DFT (r2SCAN) predicts that the CoFe₂Se₄ (201̄) surface [C2/m] (outermost layer Se, subsurface Se and Fe) has a m_loc of the uppermost Fe sites of 2.92 μ_B and a m_loc of the uppermost Co sites of 1.74 μ_B.
r2SCAN+rVV10 gives the Be(H₂PO₂)₂ (001) surface [P4₁2₁2] (outermost layer H, subsurface P) a tensile surface stress τ averaged over in-plane directions of -0.2 N/m.